Calculated properties

Within r²SCAN, the 119Sn Mössbauer spectrum of Y3ZnAl3Sn2 in P-62m is found to have a δ_IS (Sn, rel. to CaSnO3 or SnO2) of 1.78 mm/s, a ΔE_Q(Sn) of 1.13 mm/s, a zz component of the Sn electric-field-gradient tensor in its principal axis system of -13.6 ×10²¹ V/m² and an EFG asymmetry (Sn) of 0.00. Within r²SCAN+rVV10, the Mössbauer signal from 119Sn nuclei in LiHgSnI3 in P2_1/m is found to have a δ_IS (Sn, rel. to CaSnO3 or SnO2) of 4.03 mm/s, a ΔE_Q(Sn) of -0.18 mm/s, a zz component of the Sn electric-field-gradient tensor in its principal axis system of 2.19 ×10²¹ V/m² and an EFG asymmetry (Sn) of 0.26. The Mössbauer signal from 119Sn nuclei in Mg2Ag3Sn2 in Immm was studied in r²SCAN, where its δ_IS (Sn, rel. to CaSnO3 or SnO2) equals 2.19 mm/s, its ΔE_Q(Sn) equals -0.76 mm/s, its zz component of the Sn electric-field-gradient tensor in its principal axis system equals 8.99 ×10²¹ V/m² and its EFG asymmetry (Sn) equals 0.37. The Mössbauer signal from 119Sn nuclei in CuMgSnS4 in Imma was studied in r²SCAN, where its δ_IS (Sn, rel. to CaSnO3 or SnO2) equals 1.23 mm/s, its ΔE_Q(Sn) equals 0.56 mm/s, its zz component of the Sn electric-field-gradient tensor in its principal axis system equals -6.68 ×10²¹ V/m² and its EFG asymmetry (Sn) equals 0.18. The Mössbauer signal from 119Sn nuclei in BiMnSnO6 in Pc was studied in r²SCAN, where its δ_IS (Sn, rel. to CaSnO3 or SnO2) equals 0.14 mm/s, its ΔE_Q(Sn) equals -0.65 mm/s, its zz component of the Sn electric-field-gradient tensor in its principal axis system equals 6.82 ×10²¹ V/m² and its EFG asymmetry (Sn) equals 0.95. The 119Sn Mössbauer spectrum of SnIr2S5 in P2/m was studied in r²SCAN+rVV10, where its δ_IS (Sn, rel. to CaSnO3 or SnO2) equals 1.69 mm/s, its ΔE_Q(Sn) equals 1.54 mm/s, its zz component of the Sn electric-field-gradient tensor in its principal axis system equals -17.5 ×10²¹ V/m² and its EFG asymmetry (Sn) equals 0.61. Within r²SCAN+rVV10, the Mössbauer signal from 119Sn nuclei in tin ditelluride in P6_3mc is found to have a δ_IS (Sn, rel. to CaSnO3 or SnO2) of 1.91 mm/s, a ΔE_Q(Sn) of -0.07 mm/s, a zz component of the Sn electric-field-gradient tensor in its principal axis system of 0.87 ×10²¹ V/m² and an EFG asymmetry (Sn) of 0.00. Within r²SCAN, the Mössbauer signal from 119Sn nuclei in Ba3In2Sn2 in C2/m is found to have a δ_IS (Sn, rel. to CaSnO3 or SnO2) of 2.07 mm/s, a ΔE_Q(Sn) of -1.54 mm/s, a zz component of the Sn electric-field-gradient tensor in its principal axis system of 16.5 ×10²¹ V/m² and an EFG asymmetry (Sn) of 0.90.